Calculated properties

| Compound | System | Method | Result |
|---|---|---|---|
| gaseous ScBr⁻ | doublet, anion of: scandium monobromide | ωB97X-D3(BJ) | net atomic charge of scandium in the Hirshfeld scheme -0.56 e; net atomic charge of bromine in the Hirshfeld scheme -0.44 e; Hirshfeld spin density on Sc 0.99; Hirshfeld spin density on Br 0.01 |
| gaseous ScCl3(SMe2) | name: trichloro(dimethyl sulfide)scandium | ωB97X-D3(BJ) | net atomic charge of scandium in the Hirshfeld scheme 0.45 e; Hirshfeld charge per Cl atom -0.27 e; Hirshfeld charge on the dimethyl sulfide ligand 0.35 e |
| gaseous ScCl2(OEt) | name: dichloro(ethoxo)scandium | ωB97X-D3(BJ) | net atomic charge of scandium in the Hirshfeld scheme 0.74 e; Hirshfeld charge per Cl atom -0.28 e; stockholder (Hirshfeld) charge on the EtO ligand -0.19 e |
| gaseous ScOF⁺ | doublet, cation of: fluorooxoscandium | ωB97X-D3(BJ) | net atomic charge of scandium in the Hirshfeld scheme 1.39 e; net atomic charge of oxygen in the Hirshfeld scheme -0.17 e; net atomic charge of fluorine in the Hirshfeld scheme -0.22 e; Hirshfeld spin density on Sc 0.04; Hirshfeld spin density on O 0.95; Hirshfeld spin density on F 0.02 |
| gaseous ScI2⁻ | singlet, anion of: scandium diiodide | ωB97X-D3(BJ) | net atomic charge of scandium in the Hirshfeld scheme -0.17 e; Hirshfeld charge per I atom -0.41 e |
| gaseous ScH2(OH)⁻ | doublet, anion of: dihydrido(hydroxo)scandium | ωB97X-D3(BJ) | net atomic charge of scandium in the Hirshfeld scheme -0.05 e; net Hirshfeld charge on each monatomic H ligand of the central Sc -0.30 e; Hirshfeld charge of the hydroxo ligand -0.35 e; Hirshfeld spin density on Sc 0.96; Hirshfeld spin population on each terminal H atom bonded to the central Sc 0.01; sum of Hirshfeld spin populations on O and H of the hydroxo ligand 0.02 |
| gaseous ScI2(OH)⁺ | doublet, rearranged, cation of: hydroxodiiodoscandium | ωB97X-D3(BJ) | net atomic charge of scandium in the Hirshfeld scheme 0.84 e; Hirshfeld charge per I atom 0.14 e; Hirshfeld spin density on Sc 0.01; Hirshfeld ρ_s per I atom 0.49 |
| gaseous ScCl3(AsH3)⁺ | doublet, cation of: (arsine)trichloroscandium | ωB97X-D3(BJ) | net atomic charge of scandium in the Hirshfeld scheme 0.72 e; Hirshfeld charge per Cl atom -0.12 e; Hirshfeld charge on the arsine ligand 0.63 e; Hirshfeld spin density on Sc 0.03; Hirshfeld ρ_s per Cl atom 0.13; Hirshfeld spin population on the arsine ligand 0.59 |
| gaseous ScCl2(SMe) | name: dichloro(methanethiolato)scandium | ωB97X-D3(BJ) | net atomic charge of scandium in the Hirshfeld scheme 0.65 e; lowest net atomic charge on Cl from Hirshfeld population analysis -0.25 e; Hirshfeld charge of the most positive chlorine atom -0.24 e; Hirshfeld charge on the methanethiolato ligand -0.15 e |
| gaseous ScH3 | name: scandium trihydride | ωB97X-D3(BJ) | net atomic charge of scandium in the Hirshfeld scheme 0.71 e; Hirshfeld charge per H atom -0.24 e |
| gaseous Sc(OH)3⁺ | doublet, cation of: trihydroxoscandium | ωB97X-D3(BJ) | net atomic charge of scandium in the Hirshfeld scheme 1.12 e; algebraically smallest sum of Hirshfeld atomic charges over one hydroxo ligand -0.16 e; most positive Hirshfeld partial charge on a single hydroxide ligand 0.02 e; Hirshfeld spin density on Sc -0.03; minimum Hirshfeld spin population ρ_s of an individual OH ligand 0.00; highest hydroxo-ligand spin population (Hirshfeld) 0.51 |
| gaseous ScEtCl2⁺ | doublet, cation of: dichloro(ethyl)scandium | ωB97X-D3(BJ) | net atomic charge of scandium in the Hirshfeld scheme 0.79 e; Hirshfeld charge on the ethyl group 0.47 e; Hirshfeld charge per Cl atom -0.13 e; Hirshfeld spin density on Sc 0.17; ethyl ligand spin population from Hirshfeld analysis 0.83; Hirshfeld ρ_s per Cl atom 0.00 |